First-principles data

trigonal ordered Cd0.5Zn0.5Se0.5Te0.5 (P3m1, no. 156), neutral Zn vacancy, pure-element reservoirs, 36-atom supercell by PET-MAD-S 1.6 (machine-learned potential) => formation energy 2.77 eV
triclinic ordered In0.75Ga0.25P (P1, no. 1), neutral In vacancy (site 2 of 3), pure-element reservoirs, 32-atom supercell by PBE+D3(BJ) (remark: doubtful: it includes the strain energy of another functional's geometry) => formation energy 4.01 eV